Cu (Fm-3m), randomly placed Mg atoms on Cu sites, 25.0 per 100 lattice sites by r2SCAN on PBEsol geometries (remark: the lattice partly rebuilt itself on relaxing; a cell changed shape, which a film might not allow) => rough proportion of the projected density of states (PDOS) at the Fermi energy due to copper 92 %, rough proportion of the projected density of states (PDOS) at the Fermi energy due to magnesium 8 %
orthorhombic TiSi₂ (Fddd), randomly distributed substitutional Re on Ti sites, Ti-site fraction 36%, overall site fraction 11.9/100 by r2SCAN on PBEsol geometries => rough proportion of the projected density of states (PDOS) at the Fermi energy due to titanium 55 %, rough proportion of the projected density of states (PDOS) at the Fermi energy due to silicon 15 %, rough proportion of the projected density of states (PDOS) at the Fermi energy due to rhenium 30 %